ordered WS1.25Se0.75 (Pm) (ordered, space group Pm, 35% unlike pairs) was studied in r2SCAN0 (remark: doubtful: it includes the strain energy of another functional's geometry), where its energy per atom referenced to the Pm-ordered phase with 45% unlike pairs equals 6.444 meV atom⁻¹.